Calculated properties

Compound  Case  Method  Remark  Result
TiCp(OMe)3 adsorbed on bare Cu(111)  non-dissociative adsorption, θ = 1.14 nm⁻²  r2SCAN+rVV10  this method missed its lab check  adsorption energy (negative if bound) -1.27 eV
C$_2$H$_6$ on clean NiAl(110)  non-dissociative adsorption, θ = 1.08 nm⁻²  rev-vdW-DF2  the same calculation in r2SCAN+rVV10 missed its lab check  adsorption energy (negative if bound) -0.19 eV
RuCp2 adsorbed on Si(100)-(2×1), with one Cl on each dimer atom  non-dissociative adsorption, θ = 0.85 nm⁻²  RPBE-D3//r2SCAN+rVV10  not checked against measurements  adsorption energy (negative if bound) -0.47 eV
Al(dmap)(CH3)2 adsorbed on Al-terminated θ-CuAl2(001) precovered with 10.9 O per nm²  1.83 nm² cell, dmap: 1-dimethylamino-2-propoxide  rev-vdW-DF2  this method missed its lab check on clean surfaces; the surface itself rearranges; the layer rearranges into a lower form than its reference  adsorption energy (negative if bound) -2.90 eV; change in adsorption energy from the clean surface (positive if weaker) -1.25 eV
EtCpH adsorbed on the Ni(111) surface  EtCpH: 1-ethylcyclopentadiene  optB88-vdW//rev-vdW-DF2  the same calculation in rev-vdW-DF2 missed its lab check  adsorption energy (negative if bound) -1.73 eV; formation energy (against CH4(g) and H2(g)) 5.35 eV
adsorbed O$_2$ on Si-terminated Mo$_5$Si$_3$(110)  -  rev-vdW-DF2  this method missed its lab check; some starts fell apart, so it may be short-lived  adsorption energy (negative if bound) -2.79 eV; formation energy (against H2O(g) and H2(g)) 2.06 eV
adsorbed HBr on amorphous Al$_2$O$_3$ at an OH coverage of 7.2 groups per nm²  non-dissociative adsorption, θ = 0.90 nm⁻²  ωB97M-V//r2SCAN+rVV10  not checked against measurements; one small patch, and a learned potential made the glass; the surface is metastable, as it has a lower form; at best metastable, as a reacted form is lower in r2SCAN+rVV10  adsorption energy (negative if bound) -0.44 eV
InEt3 adsorbed on hydroxylated wurtzite ZnO(10-10), with 3.0 terminal OH, 3.0 bridging OH and 3.0 H2O per nm²  coverage 0.75 per nm², intact  HSE06-D3//r2SCAN+rVV10  not checked against measurements  adsorption energy (negative if bound) -1.20 eV
MoCl$_4$ on Zn-precovered Mo(110) (14.3 Zn/nm²)  cell cross-section 1.12 nm^2  rev-vdW-DF2  this method missed its lab check on clean surfaces  adsorption energy (negative if bound) -2.10 eV
SiH2Cl2 adsorbed on bare anatase TiO2(101)  coverage 0.86 per nm², intact  r2SCAN+rVV10  not checked against measurements; at best metastable, as a reacted form is lower in r2SCAN+rVV10  adsorption energy (negative if bound) -0.74 eV
EtCOOH adsorbed on W(110), with half a layer of O in threefold hollows (2×1)  non-dissociative adsorption, θ = 0.88 nm⁻²  rev-vdW-DF2  not checked against measurements  adsorption energy (negative if bound) -1.21 eV
Ru(chd)(CO)3 adsorbed on Ru(0001) precovered with 7.5 CO per nm²  1.59 nm² cell, chd: 1,3-cyclohexadiene  r2SCAN+rVV10//rev-vdW-DF2  the same calculation in rev-vdW-DF2 missed its lab check on clean surfaces  adsorption energy (negative if bound) -4.01 eV; change in adsorption energy from the clean surface (positive if weaker) 0.38 eV
HF on the P-dimer-terminated InP(100)-(2×2) surface with one H on each dimer  non-dissociative adsorption, θ = 0.72 nm⁻²  ωB97M-V//r2SCAN+rVV10  not checked against measurements  adsorption energy (negative if bound) -0.34 eV
hexafluoroacetylacetone (enol) adsorbed on bare AlN(10-10)  non-dissociative adsorption, θ = 1.08 nm⁻²  ωB97M-V//r2SCAN+rVV10  not checked against measurements; at best metastable, as a reacted form is lower in r2SCAN+rVV10  adsorption energy (negative if bound) -3.77 eV
COF$_2$-adsorbed α-cristobalite SiO$_2$ (101) surface, 4.9 single silanol groups/nm²  non-dissociative adsorption, θ = 0.61 nm⁻²  ωB97M-V//r2SCAN+rVV10  the same calculation in r2SCAN+rVV10 missed its lab check; at best metastable, as a reacted form is lower in r2SCAN+rVV10  adsorption energy (negative if bound) -0.44 eV
HexSH adsorbed on 4H-SiC(0001), with one OH on each top Si atom  non-dissociative adsorption, θ = 0.56 nm⁻²  rev-vdW-DF2//r2SCAN+rVV10  not checked against measurements; an idealized termination  adsorption energy (negative if bound) -0.55 eV
AlMeCl2 adsorbed on amorphous HfO2 with 6.7 OH per nm²  non-dissociative adsorption, θ = 0.84 nm⁻²  HSE06-D3//r2SCAN+rVV10  not checked against measurements; partly dissociated, with a bond stretched by over 18%; one small patch, and a learned potential made the glass; counts from the monomer, though the vapour can be largely dimers  adsorption energy (negative if bound) -2.83 eV
EtSH adsorbed on hydroxylated monoclinic ZrO2(-111), with 4.5 bridging OH per nm²  non-dissociative adsorption, θ = 0.75 nm⁻²  RPA@PBEsol//r2SCAN+rVV10  not checked against measurements; at best metastable, as a reacted form is lower in r2SCAN+rVV10  adsorption energy (negative if bound) -0.77 eV
Ta(NtBu)(NEt2)3 adsorbed on β-Si3N4(0001) with 6.0 NH2 and 6.0 NH per nm²  non-dissociative adsorption, θ = 0.67 nm⁻²  rev-vdW-DF2//r2SCAN+rVV10  not checked against measurements  adsorption energy (negative if bound) -0.81 eV
CO$_2$* on tetragonal MoSi$_2$(110) (Mo/Si termination)  -  RPBE//rev-vdW-DF2  the same calculation in rev-vdW-DF2 missed its lab check  adsorption energy (negative if bound) -0.01 eV; formation energy (against H2O(g), CH4(g) and H2(g)) 2.01 eV
tricarbonyl(1,3-cyclohexadiene)ruthenium adsorbed on TiN(111), with a full layer of NH in the places of the next N  non-dissociative adsorption, θ = 1.08 nm⁻²  vdW-DF2  not checked against measurements; an idealized termination  adsorption energy (negative if bound) -0.57 eV
SiH$_2$ over Ir(111) partly covered by a (2×2) O adlayer of one-quarter monolayer in fcc threefold hollows  non-dissociative adsorption, θ = 0.98 nm⁻²  rev-vdW-DF2  not checked against measurements; at best metastable, as a reacted form is lower in r2SCAN+rVV10; a bond of the surface opens  adsorption energy (negative if bound) -4.27 eV
ZnEt2 adsorbed on a free monolayer of WSe2  non-dissociative adsorption, θ = 0.66 nm⁻²  r2SCAN+rVV10  not checked against measurements  adsorption energy (negative if bound) -0.51 eV
SiMe3(OEt) adsorbed on bare β-Mo2N(001)  non-dissociative adsorption, θ = 0.69 nm⁻²  rev-vdW-DF2  the same calculation in r2SCAN+rVV10 missed its lab check; the surface is metastable, as it has a lower form  adsorption energy (negative if bound) -1.13 eV
Ti(OiPr)4 adsorbed on bare bixbyite In2O3(111)  coverage 0.56 per nm², intact  rev-vdW-DF2//r2SCAN+rVV10  not checked against measurements  adsorption energy (negative if bound) -2.41 eV
SiHCl3 adsorbed on Ru/Si-terminated CsCl-type RuSi(110)  -  optB88-vdW//rev-vdW-DF2  the same calculation in rev-vdW-DF2 missed its lab check; some starts fell apart, so it may be short-lived  adsorption energy (negative if bound) -0.43 eV; formation energy (against HCl(g), SiH4(g) and H2(g)) -2.92 eV
SnCl$_4$ adsorption complex on an isolated two-dimensional MoS$_2$ single layer  non-dissociative adsorption, θ = 0.72 nm⁻²  RPBE-D3//r2SCAN+rVV10  not checked against measurements  adsorption energy (negative if bound) -0.47 eV
CH$_3$OH on the Si-terminated (021) facet of TiSi$_2$ in the C49 structure (axis convention a < c < b)  -  r2SCAN+rVV10//rev-vdW-DF2  the same calculation in rev-vdW-DF2 missed its lab check  adsorption energy (negative if bound) -0.57 eV; formation energy (against CH4(g), H2O(g) and H2(g)) 0.71 eV
CoCp(CO)2 adsorbed on Si-terminated CoSi2(111)  -  RPBE//rev-vdW-DF2  the same calculation in rev-vdW-DF2 missed its lab check  adsorption energy (negative if bound) 0.05 eV; formation energy (against Co(s), CH4(g), H2O(g) and H2(g)) 10.50 eV
WF$_6$ on clean Co(0001)  non-dissociative adsorption, θ = 1.19 nm⁻²  rev-vdW-DF2  the same calculation in r2SCAN+rVV10 missed its lab check; partly dissociated, with a bond stretched by over 18%  adsorption energy (negative if bound) -0.26 eV
CF$_2$/Ge(100)-(2×1)-Cl (one Cl bonded to each dimer atom)  non-dissociative adsorption, θ = 0.78 nm⁻²  r2SCAN+rVV10  not checked against measurements; distant slab atoms move, so it may depend on the cell's size; at best metastable, as a reacted form is lower in r2SCAN+rVV10; a bond of the surface opens  adsorption energy (negative if bound) -0.64 eV
adsorbed SiCl$_2$ on Si-terminated TaSi$_2$(10$\bar{1}$2)  -  RPBE//rev-vdW-DF2  the same calculation in rev-vdW-DF2 missed its lab check  adsorption energy (negative if bound) -1.36 eV; formation energy (against HCl(g), SiH4(g) and H2(g)) -1.44 eV